DFT results

Within r²SCAN on r²SCAN+rVV10 geometries, a Pca2_1 HfO$_{2}$ (100) slab in vacuum (6 cation layers) (c as the polar axis, adsorbate-free 1×2 supercell of area 51 Å² containing 2 Nd_Hf and 1 V_O, dopants in the second cation layer from the surface) (remark: the same calculation in r2SCAN+rVV10 missed its lab check; the doped film is only metastable; the doped film is only metastable with the dopants in the middle; includes a rearrangement of a face with the dopants in the middle) is found to have a segregation energy from the film center, negative if favorable of -0.194 eV per Nd.
Within rev-vdW-DF2, the fragmentation of surface-bound Co(CH$_{2}$CHCH$_{2}$)(CO)$_{3}$ into Co(CH$_{2}$CHCH$_{2}$)(CO)$_{2}$ and CO adsorbates on Si-terminated CoSi$_{2}$(111) after preadsorption of 8.1 × 10¹⁴ Cl atoms/cm² (1.49 nm² surface supercell) (remark: this method missed its lab check on clean surfaces' barriers; the surface itself rearranges; the layer rearranges into a higher form than its reference, and a lower one may exist; the barrier may be far too high, as the top wasn't joined to the reactant; no saddle, as the path falls straight to the products) is found to have an activation energy along the proposed path, from the adsorbed reactant of 0.53 eV.
surface-bound SiF$_{3}$CH$_{3}$ on silicon-terminated Mo$_{5}$Si$_{3}$(110) was studied in rev-vdW-DF2 (remark: this method missed its lab check on binding energies), where its ΔG$_{ads}$ (harmonic approximation, 200 °C, 10 Pa) equals 0.83 eV, its ΔG$_{ads}$ (harmonic approximation, 300 °C, 10 Pa) equals 1.05 eV and its ΔG$_{ads}$ (harmonic approximation, 400 °C, 10 Pa) equals 1.27 eV.
Within HSE06 hybrid DFT, $\mathrm{V_{Be}}$-mediated $\mathrm{Ga_{Be}}$ diffusion in bromellite (BeO) (path: the lowest for long-range travel within one plane, charge -1) (remark: a rival form or path lies close; not checked against measurements) is found to have a ΔP$_{min}$, lowest principal value of the transition-state elastic dipole tensor less the orientational average of the ground-state one (P > 0 for expansion) of -1.5 eV, a middle eigenvalue of ΔP = P$_{saddle}$ − ⟨P$_{ground}$ state⟩, with ⟨ ⟩ the average over orientations (positive for lattice expansion) of 0.6 eV and a maximum eigenvalue of the elastic dipole difference P$_{saddle}$ − ⟨P$_{gs}$⟩, with ⟨ ⟩ the average over orientations (positive = expansive) of 11.9 eV.
The N–vacancy complex ($\mathrm{N_{i}}$–$\mathrm{V_{Cu}}$) in Al$_{2}$Cu in I4/mcm was studied in r2SCAN meta-GGA, where its relaxation volume V$_{rel}$ calculated with a supercell of 192 lattice sites equals 0.5 Å3, its minimum interatomic distance between the defect atom and Al equals 1.87 angstrom and its d(N–vac) equals 2.81 angstrom.
An In atom (neighbours O at 2.14, 2.16, 2.17, 2.22, 2.26 and 2.48 Å; nearest metal Zn at 3.18 Å) in non-crystalline In–Ga–Zn oxide with [In]:[Ga]:[Zn] = 4:1:1 (quenched structure 7, no defects) was studied in r²SCAN ΔSCF (remark: not checked against measurements; a learned potential made the glass), where its In 3d chemical shift in binding energy, referenced to the average of all In sites in the defect-free film equals 0.61 eV.
the reaction IrCp(CO)2* → Ir(cyclo[CCHCHCHCH])(CO)2* + H* on Ir(111) precovered with 5.6 NH per nm² (1.61 nm² surface supercell) was studied in optB88-vdW//rev-vdW-DF2 (remark: the same calculation in rev-vdW-DF2 missed its lab check on clean surfaces' barriers; the layer has a lower arrangement that the search missed; counts from the reactant's rearranged layer; the top may be too high, as its layer is in a higher form than the reactant's; the search may have missed a lower arrangement of the layer; it binds differently on the clean surface), where its change in apparent activation energy relative to the clean surface, both measured from the gas phase equals 1.66 eV.
Within r2SCAN meta-GGA, ZrO$_{2}$:Al (Pca2₁, Al on 6.25% of cation sites, 1.56% of O sites vacant for charge balance), dopants filling adjacent (010) cation planes in turn (zero stress, Zr$_{30}$Al$_{2}$O$_{63}$ supercell, homogeneous switching via Pbcm with O atoms crossing the cation planes) (remark: the same calculation in r2SCAN+rVV10 missed its lab check; real films switch at far lower fields) is found to have a forward intrinsic coercive field (maximum-slope estimate from the switching path) of 14.5 MV/cm and an intrinsic switching field from the maximum slope of the energy path, backward of 17.9 MV/cm.
The F–N complex ($\mathrm{F_{O}}$–$\mathrm{N_{O}}$) in cubic Sc$_{2}$O$_{3}$ (energetically preferred configuration in each charge state) was studied in HSE06 hybrid DFT (remark: not checked against measurements), where its ΔE$_{f}$ (q = 0) at a hydrostatic volume change ΔV/V$_{0}$ = -1.5% equals 60 meV, its ΔE$_{f}$ (q = 0) at a hydrostatic volume change ΔV/V$_{0}$ = +1.5% equals -61 meV, its strain-induced change in formation energy of the defect in charge state 0, most favourable orientation, (001) biaxial strain of -2% equals 76 meV, its strain-induced change in formation energy of the defect in charge state 0, most favourable orientation, (001) biaxial strain of +2% equals -101 meV, its formation enthalpy change of the defect in charge state 0 with uniaxial loading along [110] to -1% strain, preferred orientation equals 3 meV and its formation enthalpy change of the defect in charge state 0 with uniaxial loading along [110] to +1% strain, preferred orientation equals -32 meV.
The recoil ejection of NH3 from the surface of surface obtained by adding 11.2 H atoms per nm² to the bare (100) face of TiN (center-of-mass impulse on NH$_{3}$ along the outward normal, with its N atom 0.49 Å below the highest atom and 1 N-Ti bond to the substrate, cell area 0.71 nm², T = 0 K) was studied in RPBE on r²SCAN geometries (remark: not checked against measurements), where its unrelaxed binding energy of NH$_{3}$ (cost of removal as a neutral unit, all atoms fixed) equals 0.68 eV.
Within HSE06 on r²SCAN geometries, an O atom (bonded to 2 In and 2 Ga; 3.05 Å from the defect) at interstitial H (charge -1; as H on metal; nearest metals Ga at 1.7 Å, In at 1.9 Å, In at 2.9 Å, In at 3.2 Å and Ga at 3.6 Å) in a-In-Ga-O (cation ratio In:Ga = 2:1) (remark: such values missed their lab check; a learned potential made the glass; usually not the lowest form at this charge) is found to have a ¹⁷O quadrupole coupling constant (C_Q) of -1.97 MHz.
an adsorbed magnesium cluster of 4 atoms on clean RuO$_{2}$(110) (lowest-energy structure found, unreacted with the surface) was studied in r²SCAN+rVV10 (remark: this method missed its lab check; rests on an intact structure that is metastable against reacting with the surface; the slab's magnetism may be an artefact), where its binding energy per atom relative to isolated adatoms (positive = bound) equals -0.08 eV, its detachment energy of one atom to an isolated adatom equals 0.00 eV, its energy per atom relative to the bulk metal equals -1.63 eV, its average energy per atom needed to remove all atoms of the cluster from the surface to vacuum as free atoms equals 3.45 eV and its dissociation energy into adsorbed 2-atom and 2-atom clusters equals -0.22 eV.
Within one-shot HSE06 on r²SCAN+rVV10 orbitals and geometries, a freestanding rutile-type TiO$_{2}$ (P42/mnm) nanosheet with (110) faces and a thickness of 6 cation layers (2×1 cell with bare faces: 2 Gd substituted for Ti, 1 V_O, 38 Å² cell, dopant layer = 2nd cation layer from the surface) (remark: not checked against measurements; one-shot gaps come out too wide in this compound; the k-mesh can miss a band edge; 4f levels left out) is found to have an electron affinity (EA) at the face closest to the dopants of 4.63 eV, a χ (surface far from the dopants) of 4.36 eV and a calculated E$_{gap}$ (counting any surface states) of 4.02 eV.
Within r²SCAN-D4//ωB97X-D3(BJ), an intermediate of the gas-phase protolysis PtHF5 + H2 → PtH2F4 + HF (triplet, whose only reacting bonds are the old Pt-F and the new H-F) (remark: not checked against measurements; a species has a lower, rearranged form; strong spin-orbit coupling is left out) is found to have an enthalpy at 298 K with respect to the infinitely separated reactants of -71.3 kJ mol⁻¹.
Within TASK on r²SCAN geometries, P-site-doped AlP (F-43m) with 7.6×10²⁰ Te atoms per cm³ (3.12% of that sublattice) (periodic charge-neutral doping, pristine r2SCAN lattice constants, SOC not included) (remark: not checked against measurements) is found to have a Fermi velocity relative to that of the undoped band, corrected for supercell zone folding of 1.04, an unfolded spectral weight at the Fermi level of 84 %, a Te character of the band at the Fermi surface of 3.1 % and a host band weight on the substitution site before doping (at the Fermi surface) of 1.6 %.
a •Ge≡Si3 dangling-bond center close to the SiO$_{2}$/relaxed Si$_{0.75}$Ge$_{0.25}$(001) interface (0.5 Å into the Si0.75Ge0.25 from interface 2, total charge 0, reaction: Ge• + HCl → Ge-Cl + H) was studied in HISS + transition-state theory with a kT/h prefactor (remark: one path at one site in one model; the released atom ends up bonded, not free; not checked against measurements), where its base-10 logarithm of the zero-point-corrected forward rate in s⁻¹ at 125 °C equals 0.2, its base-10 logarithm of the zero-point-corrected forward rate in s⁻¹ at 400 °C equals 5.7, its zero-point-corrected log10 of the reverse reaction rate in s⁻¹ at 125 °C equals 1.1 and its zero-point-corrected log10 of the reverse reaction rate in s⁻¹ at 400 °C equals 6.2.